Simulation summary

Compound & Symmetry & Functional & Result \\
\hline
Ca2Ti3O8 & C2/m, no. 12 & HSEsol & E_form -3.36 eV per atom \\
antiperovskite Sc3InC & Pm-3m, no. 221 & r2SCAN, Reuss's bound at 300 K & BR (300 K, r2SCAN) 100.6 GPa \\
Ca4In3Ge4 & C2/m, no. 12 & r2SCAN, from the optical spectrum & free-carrier plasma frequency ωp 2.77 eV \\
brizziite (NaSbO3) & - & r2SCAN with the gap of HSE06, with independent particles & film k at 365 nm 0.00; 365 nm refractive index (RI) of the film 1.81 \\